{"formula": "wurtzite AlN alloyed with Zn and V at 25% and 12.5% of the cation sites, respectively", "case": "0 GPa, one Al30Zn12V6N48 quasirandom supercell, spatially uniform +P to −P switching through P6_3/mmc", "xc": "r2SCAN+rVV10", "remark": "this method missed its lab check; real films switch at far lower fields", "intrinsic coercive field from the path's steepest slope (forward) [MV/cm]": 22.8, "intrinsic coercive field from the path's steepest slope (backward) [MV/cm]": 22.9}